[DFT-r2SCAN] Cu2CdSiTe2S2 (C2): ρ_calc = 5.25 g/cm³, ΔE vs. competing phases = 59 meV atom⁻¹, cohesive energy = 3.39 eV per atom